First-principles data

LiMgRhCl$_6$ in P2/m was studied in r²SCAN, where its D$_{calc}$ equals 2.87 g cm⁻³, its E$_{hull}$ (compound itself excluded from the hull) equals 10 meV atom⁻¹ and its atomization energy per atom equals 3.41 eV/atom.

Within r²SCAN+U, lead manganite in R3 is found to have a D$_{calc}$ of 7.77 g cm⁻³.